compound; symmetry; method; average DOS within approximately ±0.4 eV of the Fermi level [states/eV per atom]
AgAu₂; No. 70; BLYP; 0.282
K2HfTaO6; Fm-3m; AM05; 0.482